rhombohedral TiPS3 (space group R-3, no. 148), sheet, 3-layer-thick film; PBE+D3(BJ) (remark: doubtful); magnetization M: 0.13 μ_B/atom